diamond cubic Si [Fd-3m], interstitial Mo, in the lowest form on its migration path
functional: HSE06
remark: the same calculation in r2SCAN missed its lab check
principal value of the isotropic elastic dipole tensor, P, for q = 0 (positive = expansive): 1.7 eV

pristine W(110), reaction [C5H4N]* + HfCp(NMe2)3 → NMe2* + [C5H4N]Hf(C5H5)(NMe2)2* (HfCp(NMe2)3 = (cyclopentadienyl)tris(dimethylamido)hafnium) at a full inhibitor layer of pyridine (bound by pyridine → C5H4N* + ½ H2; 4.7 per nm²), less one molecule per cell,, 1.48 nm² cell, gas at 10 Pa
functional: transition-state theory on rev-vdW-DF2//r²SCAN+rVV10
remark: not checked against measurements; a structure isn't fully relaxed; from a constrained structure, not a true saddle; the final products' energy is unknown; with estimated vibrations
log10 of the net rate per site in s⁻¹ at 150 °C, ignoring competing reactions: -29.8
log10 of the net rate per site in s⁻¹ at 250 °C, ignoring competing reactions: -25.5
log10 of the net rate per site in s⁻¹ at 350 °C, ignoring competing reactions: -22.5

MoSi<sub>2</sub> [I4/mmm], Ta-for-Mo substitution (TaMo)
functional: PBEsol + defect scattering theory
remark: not checked against measurements; only the initial slope, as a whole at.% may add far less; may not be converged with the cell's size
Δρ<sub>0</sub>,avg/c in the dilute limit: 23.4 μΩ cm per at.%

anatase cell of 8 TiO<sub>2</sub> units with 4 of its titanium atoms replaced by zirconium, one quasi-random cell, stress-free, space group P21, the ideal anatase cell's axes a ≤ b
functional: PBEsol
remark: not checked against measurements
a: 3.884 Å
cell length b: 3.884 Å
c: 10.145 Å
V/Z: 38.26 Å3
maximum deviation from 90° of the angles between lattice vectors: 0.5 degrees

slab model of the orthorhombic Pca21 HfO<sub>2</sub> (101) surface (free-standing, 8 cation layers), polar axis c, in-plane lattice relaxed, with areas as cut, bare, faces named by its polarization as cut
functional: r²SCAN+rVV10
remark: not checked against measurements; the film left that phase as it relaxed, and what it became depends on the search
interlayer separation Δz between cation planes 1 and 2 (plane 1 at the positive polar surface): 1.787 Å
interlayer separation Δz between cation planes 2 and 3 (plane 1 at the positive polar surface): 1.961 Å
interlayer separation Δz between cation planes 3 and 4 (plane 1 at the positive polar surface): 1.988 Å
interlayer separation Δz between cation planes 4 and 5 (plane 1 at the positive polar surface): 1.947 Å
interlayer separation Δz between cation planes 5 and 6 (plane 1 at the positive polar surface): 1.988 Å
interlayer separation Δz between cation planes 6 and 7 (plane 1 at the positive polar surface): 1.961 Å

bare monoclinic ZrO2(-111), surface O atom (bonded to 2 Zr, and to Si of the adsorbate; 0.2 Å above the adsorbate-free surface's top heavy atom) beside the adsorbed product of the step SiMe3(NMe2) → SiMe3* + NMe2*, coverage 0.75 per nm²
functional: r²SCAN ΔSCF on r²SCAN+rVV10 geometries
remark: its lab check passed, but had no case like this; the product may have lower forms
O 1s BE (vs. E<sub>vac</sub> of the adsorbate-free surface, one-point calibration to experiment): 535.87 eV
oxygen 1s core-electron binding energy shift (ΔCEBE) from the same level in the substrate: 0.72 eV
O 1s BE shift from the substrate line (initial-state part only): 0.02 eV
O 1s core-level shift from the substrate line (final-state part only): 0.70 eV

amorphous Si<sub>3</sub>N<sub>4</sub> film surface with NH<sub>2</sub> and NH site densities of 4.3 and 4.3 nm⁻², respectively, reaction [C5H7O2]* + Hf(MeCp)2Me(OMe) → Me* + [C5H7O2]Hf(MeCp)2(OMe) (Hf(MeCp)2Me(OMe) = methoxo(methyl)bis(methylcyclopentadienyl)hafnium) at a full inhibitor layer of acetylacetone (enol) (bound by Hacac + NH2* → C5H7O2* + NH3; 3.4 per nm²), less one molecule per cell,, 1.16 nm² cell
functional: rev-vdW-DF2//r²SCAN+rVV10
remark: not checked against measurements; its edge-sharing tetrahedra may be unusually reactive; one patch of a glass that a learned potential made; the slab has a lower form
reaction energy to the adsorbed products, relative to the separated reactants: -1.57 eV
net reaction energy with reactants and products at infinite separation: -0.65 eV

gas-phase reaction Al(dmae)3 → Al(dmae)2 + dmae, dmae: 2-dimethylaminoethoxo
functional: a collision-limit estimate on PBE0-D3(BJ)
remark: not checked against measurements
log10 k<sub>∞</sub> (s⁻¹), upper bound, 200 °C: -31.4
log10 k<sub>∞</sub> (s⁻¹), upper bound, 300 °C: -22.2
log10 k<sub>∞</sub> (s⁻¹), upper bound, 400 °C: -15.8

gas-phase dissociative attachment (e + CF<sub>3</sub>CH<sub>2</sub>OH → CH<sub>2</sub>OH + CF<sub>3</sub>⁻), parent molecule: 2,2,2-trifluoroethanol
functional: r²SCAN-D4//ωB97X-D3(BJ)
remark: not checked against measurements
thermodynamic threshold (T = 0 K): 2.22 eV

fcc Rh(111)/CsCl-type RuSi(110) interface, listed from the bottom up, matched at 15:8 surface cells, strained by up to 1.1%, close-packed rows parallel
functional: PBEsol
remark: the same calculation in r2SCAN missed its lab check; an idealized interface
work of adhesion between bottom Rh and top RuSi: 4.24 J m-2

pristine (001) facet of C54-type TiSi<sub>2</sub>, surface Ti atom (bonded to 5 Si, and to Cl of the adsorbate; 0.1 Å above the adsorbate-free surface's top heavy atom) beside adsorbed atomic Cl, coverage 0.64 per nm²
functional: r²SCAN+rVV10
remark: the thin slab distorts; the surface is metastable, as it has a lower form; includes a rearrangement of the slab; a bond of the surface opens
distance from Ti to its nearest bonded Si neighbour: 2.58 Å
max. Ti-Si bond distance: 2.78 Å
Ti–Cl bond length to the adsorbate: 2.47 Å

GaP [F-43m], (111) ISF, under 2% compressive biaxial strain in the plane, repeated every 44 Å
functional: HSE06 on r²SCAN geometries
remark: not checked against measurements; a shift away from the gap comes only from the repetition
calculated band gap reduction: 0.000 eV
valence band maximum relative to that of the perfect crystal: 0.024 eV
conduction-band-edge shift with respect to the defect-free crystal, ΔE<sub>CBM</sub>: 0.024 eV